First-principles data

We ran HSE06 on r2SCAN geometries on an O atom (bonded to 1 In, 2 Ga and 1 Zn; 3.96 Å from the defect) at interstitial H (charge -1; as a hydroxyl; nearest metals Zn at 2.4 Å, Zn at 2.4 Å, Zn at 2.5 Å, In at 2.7 Å and Ga at 2.8 Å) in amorphous InGaZnO4 (remark: such values missed their lab check; a learned potential made the glass; metals trap two of the electrons, and in HSE06 such forms are almost never as stable as charge +1; includes a lasting rearrangement of the glass) and found that its quadrupole coupling C_Q of ¹⁷O is 3.10 MHz.
When substitutional Cl on the O site in amorphous In-Ga-O (In:Ga = 1:5) (O site originally coordinated by three Ga (1.91, 2.06, 2.07 Å) and one In (2.33 Å), E<sub>F</sub> at the CBM, referenced to ½Cl<sub>2</sub> and ½O<sub>2</sub>) is calculated with r2SCAN (remark: a learned potential made the glass; not checked against measurements; one site in one model; in a larger cell the conduction band may take its electrons; includes a lasting rearrangement of the glass), the formation energy (charge -1) is 3.82 eV.
We ran r2SCAN+rVV10 on tetragonal (P42/nmc) HfO2 with In on 12.5% of the cation sites and compensating vacancies on 3.12% of the O sites (stress-free, one quasi-random Hf28In4O62 cell) (remark: this method missed its lab check; the tetragonal cell is distorted, and is tetragonal only on average; the cell is held, and may deform if free) and found that its mean static permittivity (at fixed strain) is 36.6, its lowest principal static permittivity (at fixed strain) is 22.0, its middle principal static permittivity (at fixed strain) is 33.3 and its highest principal static permittivity (at fixed strain) is 54.5.
We ran r2SCAN+rVV10 on one Ne atom in amorphous TiO2 (at one cell's lowest site, centred 2.58 Å from the nearest atom of the undisturbed glass, closest contact Ne to O 2.65 Å, at rest) (remark: a learned potential made the glass) and found that its harmonic wavenumber of the guest with the glass held still (highest mode) is 160 cm-1, its harmonic wavenumber of the guest with the glass held still (2nd highest mode) is 150 cm-1 and its harmonic wavenumber of the guest with the glass held still (3rd highest mode) is 50 cm-1.
When one Bi atom on free-standing single-layer 1T-PtSe<sub>2</sub> with one Pt atom removed is calculated with r2SCAN+rVV10 (remark: not checked against measurements), the barrier to pass through the sheet from where it lands (from above) is 1.43 eV and the barrier to pass through the sheet from where it lands (from below) is 3.04 eV.
When a Si dangling bond (backed by three O) near the interface of nitrided SiO2 on Si(001) (5.8 Å into the amorphous SiO2 from interface 1, total charge 0, reaction: Si• + H2 → Si-H + H) is calculated with r2SCAN + transition-state theory with a kT/h prefactor (remark: one path at one site in one model; the same calculation in HSE06 missed its lab check), the log10 of the zero-point-corrected forward rate per second (at 125 °C) is 10.2 and the log10 of the zero-point-corrected forward rate per second (at 400 °C) is 11.5.
When the reaction H* + H* → H2(g) (recombinative desorption) at neighbouring atoms of two dimers in one row (Si-H and Si-H) on hydrogen-passivated silicon (001) 2×1 surface with one buried As atom just under the reaction site (2.36 nm² supercell) is calculated with HSE06-D3(BJ)//r2SCAN+rVV10 (remark: not checked against measurements; its electronic state is in doubt), the reaction energy (to the separated products) is 1.24 eV and the reaction energy (to the adsorbed products, before desorption) is 1.17 eV.
When a C atom (bonded to H and C, and to Si and Co of the surface; one of 2 alike) of intact adsorbed C2H2 on CoSi<sub>2</sub>(111) without adsorbates, its outer trilayer consisting of one Co plane between two Si planes (at a coverage of 0.91/nm²) is calculated with r2SCAN ΔSCF on r2SCAN+rVV10 geometries (remark: its lab check passed, but had no case like this), the core-level C 1s binding energy (from the Fermi level, calibrated to one measured line) is 283.33 eV.
When one Cs atom on free-standing graphene with a six-atom hole (one ring) whose 6 rim atoms each carry one H is calculated with r2SCAN+rVV10 (remark: not checked against measurements), the barrier to pass through the sheet from where it lands is 3.42 eV.
When Zn at the Σ11 (113)[1-10] STGB of Ir (fcc) (areal solute density 1.17 atoms/nm²) is calculated with PBEsol (remark: the same calculation in r2SCAN missed its lab check), the segregation energy from its most stable site in bulk Ir (negative if bound) (most stable site) is -0.26 eV.
When the W(CH<sub>3</sub>)F<sub>5</sub> + H → WF<sub>5</sub> + CH<sub>4</sub> reaction with all species adsorbed on W(110) is calculated with harmonic transition-state theory on rev-vdW-DF2 (remark: this method missed its lab check on barriers; only an estimate, as no saddle converged), the log10 of the forward rate constant in s⁻¹ (200 °C, per site at unit coverages) is 13.0, the log10 of the forward rate constant in s⁻¹ (300 °C, per site at unit coverages) is 13.1, the log10 of the forward rate constant in s⁻¹ (400 °C, per site at unit coverages) is 13.1 and the log10 of the backward rate constant in s⁻¹ (300 °C, per site at unit coverages) is 4.1.
When a free-standing (011) slab of polar orthorhombic (Pca21) HfO<sub>2</sub> with 8 cation layers (polar c axis, 37 Å² surface cell with 1 H<sub>2</sub>O adsorbed per face and 1 H⁺ moved from the P+ face to the P− face) is calculated with r2SCAN+rVV10 (remark: not checked against measurements), the surface stress along the cell's 5.22 Å edge (positive if tensile) is -0.49 N/m, the surface stress perpendicular to the cell's 5.22 Å edge (positive if tensile) is 2.14 N/m and the magnitude of the shear surface stress along the cell's 5.22 Å edge is 0.22 N/m.
We ran r2SCAN on the hop of a single Pt impurity into an adjacent Au vacancy in Au (Fm-3m, cubic) (jump vector (0, 0.5, 0.5) in fractional coordinates, jump length 2.92 Å) (remark: not checked against measurements) and found that its energy barrier is 0.98 eV.
When wurtzite-structure GaN with 50% of its cation sites occupied by In (fully relaxed, single Ga<sub>24</sub>In<sub>24</sub>N<sub>48</sub> SQS, single domain) is calculated with HSE06 (remark: the same calculation in r2SCAN+rVV10 missed its lab check), the piezoelectric constant d33 is 4.9 pm/V, the piezoelectric constant d31 is -2.4 pm/V, the piezoelectric constant d15 is -4.7 pm/V and the piezoelectric constant d33,f of a clamped film (along c) is 3.34 pm/V.
We ran optB88-vdW//rev-vdW-DF2 on MoF adsorbed on Si-terminated tetragonal MoSi2(112) (remark: the same calculation in rev-vdW-DF2 missed its lab check; some starts fell apart, so it may be short-lived) and found that its formation energy (against Mo(s), HF(g) and H2(g)) is -1.17 eV.
We ran PBEsol on antipolar orthorhombic (Pbca) ZrO2 with La on 12.5% of the cation sites, Si on 6.25% of the cation sites and compensating vacancies on 3.12% of the O sites (stress-free, one quasi-random Zr26La4Si2O62 cell) (remark: not checked against measurements) and found that its shortest edge of the pseudocubic cell is 5.087 Å, its middle edge of the pseudocubic cell is 5.149 Å and its longest edge of the pseudocubic cell is 5.293 Å.
We ran scalar-relativistic r2SCAN on a two-atom system of uncharged F and Rb in free space (lowest state found, a positive value means Rb is the positive end of the dipole) and found that its dipole moment (0.45 Å apart) is 2.68 D, its dipole moment (0.5 Å apart) is 2.88 D, its dipole moment (0.6 Å apart) is 2.80 D, its dipole moment (0.7 Å apart) is 2.10 D, its dipole moment (0.8 Å apart) is 1.19 D and its dipole moment (0.9 Å apart) is 0.54 D.
We ran HISS on vacant O site near the boundary between non-crystalline HfO<sub>2</sub> and non-crystalline InGaZnO<sub>4</sub> (5.6 Å into the amorphous HfO2 from interface 2, total charge +2, reaction: H in the O vacancy + H on a nearby anion → the vacancy + H2) (remark: one path at one site in one model; the H2 is bound to the site; an end point may not be fully relaxed; may include a change elsewhere in the stack; more than one step, with one saddle converged; the path dips below its end; not checked against measurements) and found that its reverse barrier is 0.77 eV.
When the band of the Si-O stretch of OH bonded to Si (mixed with the motion of the slab's own bonds; the lower in wavenumber of 2 such; one mode per cell) on α-quartz SiO2(0001) with 9.7 geminal silanols per nm² (1.4 nm² surface cell) is calculated with PBEsol (remark: not checked against measurements; less sure, as it couples to atoms that were held), the infrared intensity (per cell, field normal to the surface) is 400 km/mol.
We ran transition-state theory on HSE06-D3(BJ)//r2SCAN+rVV10 on the reaction MoCl5 → MoCl4* + Cl* at a full inhibitor layer of butylsilane (bound by SiH3(nBu) + H* → SiC4H11* + H2; 2.7 per nm²) on a-Al<sub>2</sub>O<sub>3</sub> with an OH site density of 7.2 sites/nm² (10 Pa gas pressure, 1.11 nm² cell) (remark: not checked against measurements; an unconfirmed saddle; one patch of a glass that a learned potential made; the product can fall back, so it assumes a further step that takes 1 s; the slab has a lower form; with estimated vibrations) and found that its log10 of the net rate per site in s⁻¹, ignoring competing reactions (250 °C) is -6.7, its log10 of the net rate per site in s⁻¹, ignoring competing reactions (400 °C) is -8.3 and its log10 of the net rate per site in s⁻¹, ignoring competing reactions (550 °C) is -9.3.
When P21/c-phase ZrO<sub>2</sub> with 6.25% of cation sites Gd, 3.12% of cation sites Si and 1.56% of O sites vacant to compensate charge (unstressed, disorder represented by a single Zr<sub>29</sub>Gd<sub>2</sub>SiO<sub>63</sub> quasirandom cell) is calculated with PBEsol (remark: not checked against measurements; 4f levels left out), the calculated band gap (counting any defect levels) is 3.71 eV.
When wurtzite-structure GaN with 16.7% of its cation sites occupied by Er (unstressed, disorder represented by a single Ga<sub>40</sub>Er<sub>8</sub>N<sub>48</sub> quasirandom cell) is calculated with PBEsol (remark: the same calculation in r2SCAN+rVV10 missed its lab check), the optical permittivity perpendicular to c is 6.22 and the optical permittivity along c is 6.37.
When H<sub>3</sub>O⁺-assisted cleavage of the Ge–O bond by HF in water for the Ge(OH)<sub>3</sub>-OGeH<sub>3</sub> cluster model of GeO<sub>2</sub> (extra explicit H2O: 3, etchant: 1 mol/L, preassociated, mechanism: associative) is calculated with ωB97M-V/C-PCM//B3LYP-D4 (remark: this method missed its lab check), the Gibbs energy of the reactant complex relative to the separated reactants (25 °C) is 25.9 kJ/mol, the Gibbs energy of the first transition state relative to the separated reactants (Ge-F forms and 2 H transfers, 25 °C) is 43.7 kJ/mol, the Gibbs energy of the first intermediate relative to the separated reactants (adduct, 25 °C) is 9.1 kJ/mol, the Gibbs energy of the second transition state relative to the separated reactants (2 H transfers, 25 °C) is 19.1 kJ/mol, the Gibbs energy of the second intermediate relative to the separated reactants (adduct, 25 °C) is 2.6 kJ/mol and the Gibbs energy of the third transition state relative to the separated reactants (Ge-O breaks, 25 °C) is 34.0 kJ/mol.
When the reaction Si2H6(g) → SiH3* + SiH3* (dissociative adsorption) at two bonded surface atoms (bare Ge and bare Ge) on H-terminated Si(110) except at the reaction site (1.25 nm² supercell) is calculated with r2SCAN+rVV10, the length of the new Si-Ge bond in the product (shorter of two) is 2.39 Å and the length of the new Si-Ge bond in the product (longer of two) is 2.40 Å.
When a two-atom system of uncharged Ti and Ta in free space (lowest state found, referenced to the free atoms) is calculated with scalar-relativistic LDA (remark: not checked against measurements; lacks spin-orbit coupling, which matters here), the interaction energy (1 Å apart) is 122.8 eV, the interaction energy (1.1 Å apart) is 73.12 eV, the interaction energy (1.2 Å apart) is 42.30 eV, the interaction energy (1.3 Å apart) is 22.99 eV, the interaction energy (1.4 Å apart) is 11.04 eV and the interaction energy (1.5 Å apart) is 3.884 eV.
We ran r2SCAN + transition-state theory with r2SCAN vibrations on the Al adatom on Al/Y-terminated D019 Al3Y(10-10) (ideal bulk truncation, energetically most favorable termination) (remark: this method missed its lab check on pure metals' adatoms) and found that its log10 of the defect's own diffusion coefficient in cm²/s at 300 °C (across [001]) is -23.1, its log10 of the surface mass-transport diffusivity δD in cm³/s at 100 °C (across [001], stoichiometric crystal) is -45.0, its log10 of the surface mass-transport diffusivity δD in cm³/s at 300 °C (across [001], stoichiometric crystal) is -32.3 and its log10 of the surface mass-transport diffusivity δD in cm³/s at 400 °C (across [001], stoichiometric crystal) is -28.8.
When gaseous MoBr(CO)4 (name: bromotetracarbonylmolybdenum) is calculated with ωB97M-V//ωB97X-D3(BJ), the ground-state spin multiplicity is 2.
When the decomposition of chemisorbed or physisorbed PH<sub>3</sub> to surface-bound PH<sub>2</sub> and H on Ni/Si-terminated NiSi(111) is calculated with harmonic transition-state theory on optB88-vdW//rev-vdW-DF2 (remark: the same calculation in rev-vdW-DF2 missed its lab check on barriers), the log10 of the forward rate constant in s⁻¹ (200 °C) is 9.1, the log10 of the forward rate constant in s⁻¹ (300 °C) is 9.7, the log10 of the forward rate constant in s⁻¹ (400 °C) is 10.1, the log10 of the backward rate constant in s⁻¹ (300 °C, per site at unit coverages) is 2.4 and the log10 of the reaction probability per collision from the gas (300 °C) is -0.3.
We ran r2SCAN-D4/SMD//B3LYP-D4 on hydrolysis of the Sn–O bond in the SnO<sub>2</sub> cluster model Sn(OH)<sub>3</sub>-OSn(OH)<sub>3</sub> by H2O in aqueous solution (1 further explicit water, in pure water, hydrolysis) (remark: this method missed its lab check; includes the metal's uptake of water; the metal may hold too few waters; forms with a further bridge, which can be much lower, were left out) and found that its Gibbs energy of the reactant complex relative to the separated reactants (25 °C) is -45.2 kJ/mol, its Gibbs energy of the transition state relative to the separated reactants (Sn-O breaks, 25 °C) is -11.8 kJ/mol and its Gibbs energy of the product complex relative to the separated reactants (25 °C) is -13.2 kJ/mol.
We ran harmonic transition-state theory on RPBE//rev-vdW-DF2 on bond scission in CH<sub>3</sub>CH* giving CH<sub>3</sub>* and CH* on C49-TiSi<sub>2</sub>(021) terminated by Si atoms (lattice constants a < c < b) and found that its log10 of the forward rate constant in s⁻¹ (200 °C) is -4.9, its log10 of the forward rate constant in s⁻¹ (300 °C) is -1.7, its log10 of the forward rate constant in s⁻¹ (400 °C) is 0.6 and its log10 of the backward rate constant in s⁻¹ (300 °C, per site at unit coverages) is -8.6.
When wurtzite-structure GaN with 8.33% of its cation sites occupied by Gd ((0001)-oriented film at -3% biaxial strain, single Ga<sub>44</sub>Gd<sub>4</sub>N<sub>48</sub> special quasirandom structure) is calculated with r2SCAN+rVV10 (remark: not checked against measurements), the lattice constant a is 3.138 Å and the lattice constant c is 5.323 Å.
When a single Ag adatom on bare β-Si3N4(0001) (unreacted with the surface) is calculated with rev-vdW-DF2 (remark: the same calculation in r2SCAN+rVV10 missed its lab check; the surface is metastable, as it has a lower form), the binding energy against the free atom (positive if bound) is 2.06 eV.